Simulation summary

* PtNiGeSi in Pmn2$_1$, No. 31: PBEsol energy of formation -0.54 eV/atom
* In$_3$Ga$_3$PAs$_5$ in Pmm2, No. 25: PET-OMat-S (machine-learned potential) energy of formation -0.27 eV/atom
* Pb$_2$SnS$_2$Se in P3m1, No. 156: SevenNet-0 (machine-learned potential) energy of formation -0.50 eV/atom
* NiHg$_2$CdPb$_2$ in R$\bar{3}$m, No. 166: MACE-MPA-0 (machine-learned potential) energy of formation 0.13 eV/atom
* 3R-tantalum disulphide, nanosheet, layer number N = 1: optB88-vdW energy of formation -1.22 eV/atom
* Pb$_4$Hf$_3$ZrO$_{12}$ in I4mm, No. 107: PBE (remark: doubtful: it includes the strain energy of another functional's geometry) energy of formation -2.57 eV/atom
* 6H-cadmium diiodide in P$\bar{3}$m1, No. 164, nanosheet, layer number N = 1: r2SCAN+rVV10 (remark: doubtful: it includes the strain energy of another functional's geometry) energy of formation -0.90 eV/atom
* B$_3$C$_6$P$_2$N in P1, No. 1: WC (remark: doubtful: it includes the strain energy of another functional's geometry) energy of formation 0.14 eV/atom
* Al$_7$BN$_8$ in P3m1, No. 156: PBE+D2 (remark: doubtful: it includes the strain energy of another functional's geometry) energy of formation -1.40 eV/atom
* MgCdZn$_2$S$_4$ in P3m1, No. 156: PBEsol energy of formation -0.91 eV/atom
* MgCd$_4$O$_5$ in Cm, No. 8: r2SCAN (remark: doubtful: it includes the strain energy of another functional's geometry) energy of formation -1.51 eV/atom
* Pt$_2$Ga$_3$ in P$\bar{3}$m1, No. 164: PBEsol energy of formation -0.61 eV/atom
* wurtzite CuCl in P63mc: PBE+D3(BJ) (remark: doubtful: it includes the strain energy of another functional's geometry) energy of formation -0.39 eV/atom; vs expt.: CuCl (nantokite, F-43m): formation enthalpy = -137.2 kJ/mol (298 K)
* Ta$_3$S$_5$Te in Cm, No. 8, nanosheet, layer number N = 1: optB88-vdW (remark: doubtful: it includes the strain energy of another functional's geometry) energy of formation -1.06 eV/atom
* α-molybdenum diboride: PBEsol energy of formation -0.35 eV/atom; vs expt.: formation enthalpy = -96.2 kJ/mol, or -0.332 eV/atom (hexagonal, 298 K)
* tantalum monophosphide in P$\bar{6}$m2, No. 187: r2SCAN (remark: doubtful: it includes the strain energy of another functional's geometry) energy of formation -1.00 eV/atom
* ZrSeTe in P3m1, sheet, 1 layer: PBE+D3(BJ) energy of formation -0.99 eV/atom
* Ba2SrTi3O9 in Cmmm: PBEsol energy of formation -3.27 eV/atom
* CaF2-type cobalt disilicide: LDA (remark: doubtful: it includes the strain energy of another functional's geometry) energy of formation -0.60 eV/atom; vs expt.: formation enthalpy = -102.9 kJ/mol, or -0.3555 eV/atom
* strontium zirconium trioxide in Pnma, No. 62: PBE (remark: doubtful: it includes the strain energy of another functional's geometry) energy of formation -3.41 eV/atom; vs expt.: formation enthalpy = -1767.3 kJ/mol, or -3.6634 eV/atom (298 K)
* Ni2GeSi in Pmc21: LDA (remark: doubtful: it includes the strain energy of another functional's geometry) energy of formation -0.46 eV/atom
* Ti$_2$WSSe$_5$, nanosheet: PBEsol (remark: doubtful: it includes the strain energy of another functional's geometry) energy of formation -0.85 eV/atom
* InAl$_3$ in Pmmm, No. 47: PET-OMat-S (machine-learned potential) (remark: doubtful: it relaxed to a cell whose proportions differ from the given one's by over 8%) energy of formation 0.12 eV/atom
* ZrHf2SiO8 in Pmmm: PW91 energy of formation -3.19 eV/atom
* TiSn$_3$O$_8$ in P3m1, No. 156: PBEsol energy of formation -1.71 eV/atom
* CuSnO$_2$ in P4mm, No. 99, nanosheet, layer number N = 1: LDA (remark: doubtful: it includes the strain energy of another functional's geometry) energy of formation -0.93 eV/atom
* MgSnGe4O6 in Pmm2: rev-vdW-DF2 (remark: doubtful: it includes the strain energy of another functional's geometry) energy of formation -1.48 eV/atom
* Bi$_4$Sb$_4$TeSe$_{11}$ in Pm, No. 6: RPBE+D3 (remark: doubtful: it includes the strain energy of another functional's geometry) energy of formation -0.32 eV/atom
* Ga$_2$Te$_2$Se in Cc, No. 9: MACE-MPA-0 (machine-learned potential) energy of formation -0.44 eV/atom
* ditantalum pentoxide in Pmmn, No. 59: PBEsol energy of formation -2.91 eV/atom; vs expt.: Ta2O5 (phase not stated): formation enthalpy = -488.8 kcal/mol (298 K, combustion calorimetry)
* Sc3AlN4 in C2/m: LDA energy of formation -2.15 eV/atom
* Sn3SiGeC3 in P3m1: PBEsol energy of formation 0.43 eV/atom